3C-silicon carbide, interstitial Ti atom, net charge +4 per defect, number density 1 x 10^20/cm^3, scattering by free charge carriers excluded
functional: HSE06 (partly with r²SCAN force constants) + T-matrix and Boltzmann transport
remark: the same calculation in r2SCAN missed its lab check on dopants that give free carriers; the defect's scattering is probably a little low; may not be converged in the phonon mesh; from a small supercell, whose images affect the defect strongly
reduction in lattice thermal conductivity at 300 K: 57 %
increase in thermal resistivity at 300 K: 2.4 m K/kW